Simulation summary

Calculations on L12 Co3Ta in No. 221 with r2SCAN+rVV10 yield a density of states within about 0.4 eV of the Fermi level of 0.789 states/eV per atom.
Calculations on a neutral nickel monovacancy (V_Ni) in tetragonal Al5Ni in No. 140 (48 atoms per supercell) with DFT (PBEsol) yield a density of states within about 0.4 eV of the Fermi level of 0.313 states/eV per atom.